Formula & Symmetry & System & Method & Computed VBM–CBM gap [eV] \\
\hline
ScAgGe & P-62m & (10-10) surface, 3.9 Å film & r²SCAN & 0.0 \\